{"compound": "activated complex through which H₂S oxidatively adds to RhCl(PF₃) in the gas phase to yield RhH(SH)Cl(PF₃)", "system": "singlet path", "method": "ωB97X-D3(BJ)", "bond-breaking S···H distance [Å]": 1.70, "Mayer bond order of the breaking S–H bond": 0.42, "length of the developing rhodium–sulfur bond [Å]": 2.31, "Rh–S Mayer bond order (forming bond)": 0.82, "length of the developing rhodium–hydrogen bond [Å]": 1.59, "Rh–H Mayer bond order (forming bond)": 0.58}